Simulation summary

Crystal; Method; Remark; Ec − EF at the interface [eV]; EF − Ev at the interface [eV]
Ti3SiC2 on ZnS(110); r²SCAN with HSE06 band edges; "this method failed a lab check: a barrier's change between two contacts on one III–V crystal; this method failed a lab check: a barrier's change between two nitrides or other such compounds on Si or Ge"; 1.05; 2.31